| formula | symmetry | method | V/N [A^3/atom] |
|---|---|---|---|
| RbBiS₂ (rubidium bismuth sulfide) | R3̄m, No. 166 | GGA-PBE | 29.5 |